Computed values

AgNb$_3$ in P2/m, neutral niobium monovacancy (site 1 of 2), 32-atom cell; r2SCAN; mean outward relaxation of the nearest neighbours around the defect -0.032 Å; max. displacement of host atoms 0.127 Å
AlGa$_5$P$_2$NAs$_3$ in Pm; PBEsol; formation enthalpy -0.28 eV/atom
zinc-blende gallium(III) arsenide in F$\bar{4}$3m; r2SCAN; lattice constant a 5.665 Å; calculated density 5.286 g cm⁻³; mean nearest-neighbor separation 2.453 Å; mean nearest-neighbour (NN) distance of gallium for a coordination number of 4 2.453 Å [lab value: a = 5.65 Å (300 K), density 5.32 g/cm³ (cubic, 298 K)]
TaBa$_2$LaO$_6$ (010) surface in C2/m, 6.1 Å film; PBEsol; computed smallest valence-to-conduction band gap at the same k-point 2.353 eV
Cr$_2$MoSi$_6$ (001) surface in C222, 12.9 Å film; vdW-DF-cx (remark: doubtful); work function Φ 4.42 eV
B2 ZnAu (110) surface in Pm$\bar{3}$m, 11.2 Å film; PBE; E$_{surf}$ 0.71 J/m²
ordered AlAs$_{0.25}$P$_{0.75}$ in P$\bar{4}$3m; PBEsol; formation enthalpy -0.53 eV/atom
AgHF$_2$ (silver hydrogen fluoride) in R$\bar{3}$m, (11$\bar{2}$0)-oriented surface, 9.3 Å film; HSE03; ionization energy 7.00 eV
AlGa$_6$As$_7$ in Cm, neutral arsenic monovacancy (site 6 of 7), 42-atom cell, from the pure elements; rSCAN (remark: doubtful: it includes the strain energy of another functional's geometry); energy of formation 3.66 eV
WTaN$_2$ (11$\bar{2}$0) surface in P3m1, 4.5 Å film; LDA; DOS near E$_F$ (about ±0.2 eV) 0.373 states/eV per atom
hP12-WB2 in P63/mmc, Ta substituting for W, 25% Ta; r2SCAN; lattice constant a 3.021 Å; unit-cell parameter c 14.11 Å; average bond length at the dopant site (10 nearest neighbors) 2.394 Å; volume change per atom 1.559 %
ordered InSb$_{0.75}$P$_{0.25}$ in P$\bar{4}$3m; revPBE+D3(BJ); bulk modulus K 48 GPa
tungstenite (tungsten disulphide) in P6$_3$/mmc, nanosheet, 2 layers; rev-vdW-DF2; mean nearest-neighbor separation 2.417 Å; thickness between the outermost atoms 9.376 Å; average interlayer spacing 6.221 Å
monoclinic CuAgLi2H4O4 in P2; PBE; computed maximum gap around the Fermi energy 1.445 eV; computed HOMO-LUMO gap 1.445 eV
Sn$_2$Si$_3$C$_4$Ge in Cm, neutral germanium on the tin site (next to 3 C and 1 Ge), 30-atom cell; AM05; DOS near E$_F$ (about ±0.4 eV) 0.139 states/eV per atom
InF$_3$ (indium(III) fluoride) in R$\bar{3}$c, lead-for-indium substitution, 1 in 8; rSCAN (remark: doubtful: it includes the strain energy of another functional's geometry); ΔE$_{sub}$ 2.63 eV
Ga3PBi2 in Imm2, (100) surface, 8.5 Å film; LDA; ionization energy 4.64 eV
ordered GaSe$_{0.625}$S$_{0.375}$, neutral gallium monovacancy (site 1 of 8) in a sheet, 32-atom cell; PBEsol+D3(BJ) (remark: doubtful); work function Φ 5.91 eV
NbTi3O8 in P2/m, neutral O vacancy (site 3 of 4), 24-atom cell, from the pure elements; MACE-MPA-0 (machine-learned potential); energy of formation 5.24 eV
Ir$_2$P (diiridium phosphide) in Fm$\bar{3}$m, boron-for-phosphorus substitution, 1 in 8; PBEsol (remark: doubtful: it includes the strain energy of another functional's geometry); ΔE$_{sub}$ 1.72 eV
In2Al5AsP6 in Cm; PBEsol; calculated density 3.362 g cm⁻³; mean nearest-neighbor separation 2.393 Å; lattice constant a 17.27 Å; b-axis lattice constant 3.969 Å; unit-cell parameter c 9.715 Å; β (conventional cell) 112.0 deg
rock-salt tantalum monocarbide in Fm$\bar{3}$m; PBE; DOS near E$_F$ (about ±0.2 eV) 0.319 states/eV per atom; ⟨v$_F$⟩ 9.505 10⁵ m/s
Mg2In3AlO8 in R-3m, neutral In vacancy, 28-atom cell, from the pure elements; WC (remark: doubtful: it includes the strain energy of another functional's geometry); energy of formation 8.31 eV
Ga3P2As in Imm2; SCAN (remark: doubtful: it includes the strain energy of another functional's geometry); formation enthalpy -0.42 eV/atom
CuZn2As2O8 in P-1, (001) surface, 18.8 Å film; r²SCAN+D3(BJ); total magnetic moment per atom 0.08 μB/atom
ramsdellite manganese dioxide (001) surface in Pnma, 4.6 Å film; PBEsol (remark: not the ground state); total magnetic moment per atom 1.00 μB/atom
rock-salt cadmium selenide (110) surface, 16.0 Å film; RPBE (remark: doubtful); work function Φ 4.82 eV
ordered Zr$_{0.5}$Ti$_{0.5}$Si (010) surface in Pmc2$_1$, 10.4 Å film; PBE; work function Φ 3.75 eV
1T-TiS2 in P-3m1; r²SCAN+D3(BJ) (remark: doubtful: the average over energy may be far from the value at the Fermi level itself, and can even change the other way); DOS near E$_F$ (about ±0.4 eV) 0.128 states/eV per atom
TiSiO$_4$ (titanium orthosilicate) in Cmmm, (100)-oriented surface, 15.6 Å film; PBEsol; ionization energy 7.53 eV
TiSiGe in F222; optB88-vdW; DOS near E$_F$ (about ±0.2 eV) 0.361 states/eV per atom
ordered Mg$_{0.25}$Zn$_{0.75}$O in Pm$\bar{3}$m; HSE06 (remark: doubtful: it includes the strain energy of another functional's geometry); ΔH$_{mix}$ relative to MgO (Fm$\bar{3}$m) and ZnO (Fm$\bar{3}$m) -2.374 meV per atom